First-principles data

CsRbH₄N₂ (space group Pm, No. 6), (001) plane strained biaxially by -3% by PBEsol (remark: without LO-TO splitting) => top zone-centre optical mode 3346 cm⁻¹